Calculated properties

optB86b-vdW on r2SCAN geometries gives dissolved Ti in CuAl2 (I4/mcm) (rich limits set by the pure elements or spontaneous vacancies, ignoring other compounds) (remark: the same calculation in r2SCAN missed its lab check) an activation energy for Al-vacancy-mediated diffusion at equilibrium under Cu-rich conditions, referenced to the most stable site of 1.74 eV and an activation energy for Al-vacancy-mediated diffusion at equilibrium under Al-rich conditions, referenced to the most stable site of 1.98 eV.
optB86b-vdW on r2SCAN geometries gives dissolved Ag in TiAl3 (I4/mmm) (element-rich limits at μ_i = μ_i(pure element) or where a vacancy formation energy reaches zero, other compounds neglected) (remark: the same calculation in r2SCAN missed its lab check; this route is in doubt) an activation energy for Al-vacancy-mediated diffusion at equilibrium under Ti-rich conditions, referenced to the most stable site of 2.68 eV and an activation energy for Al-vacancy-mediated diffusion at equilibrium under Al-rich conditions, referenced to the most stable site of 3.79 eV.
RPBE on r2SCAN geometries predicts that dissolved Li in Al3Sc (Pm-3m) (element-rich limits at μ_i = μ_i(pure element) or where a vacancy formation energy reaches zero, other compounds neglected) (remark: the same calculation in r2SCAN missed its lab check) has an activation energy for Al-vacancy-mediated diffusion at equilibrium under Al-rich conditions, referenced to the most stable site of 2.89 eV and an activation energy for Al-vacancy-mediated diffusion at equilibrium under Sc-rich conditions, referenced to the most stable site of 1.81 eV.